Crystal & System & Theory & Remark & Classical (Franck-Condon) emission energy for radiative electron capture at charge +1 [eV] & Vertical defect-to-conduction-band transition energy, initial charge 0 [eV] \\
\hline
baddeleyite-type HfO$_{2}$ & Tc dopant on a Hf site, net magnetization 2 μB (q = +1), 3 μB (q = 0) & DD-r2SCAN & such values missed their lab check & 2.82 & 5.80 \\